- Al8Te2Se3S3 (P3m1), on the lattice of Ga8Te2Se3S3: r2SCAN+rVV10 calculated lowest direct bandgap 1.865 eV
- orthorhombic S$_2$Si: r2SCAN+D3(BJ) calculated lowest direct bandgap 3.446 eV
- rock-salt InN (Fm-3m): HSEsol calculated lowest direct bandgap 1.756 eV; vs observed: InN (P63mc): band gap 0.7 eV (approximate)
- CdS$_2$Zn (P3m1, trigonal), +1% [11$\bar{2}$0] uniaxial strain: PW91 calculated lowest direct bandgap 1.408 eV